AgInS₂ (101) [I4̄2d]/ZnSnAs₂ (101) [I4̄2d] interface, coincidence cell 2
functional: r²SCAN+rVV10
remark: this method missed its lab check
valence band step from ZnSnAs₂ to AgInS₂: -0.36 eV
conduction band step from ZnSnAs₂ to AgInS₂: 0.16 eV

SnBi₂Po₄ (#166)
functional: r²SCAN+rVV10
Fermi-level DOS including spin-orbit effects: 0.09 per eV per atom

Mn(SO₄)₂ (#2)
functional: r²SCAN+U+rVV10
mean Mn Bader volume: 6.7 Å3
mean S Bader volume: 3.6 Å3
mean O Bader volume: 14.2 Å3

Sr2PO3N (Pnma), S on N's site, in the growth that favours it most
functional: r²SCAN with HSE06 band edges
ΔEf(q = +1) with the Fermi energy at the VBM: -0.17 eV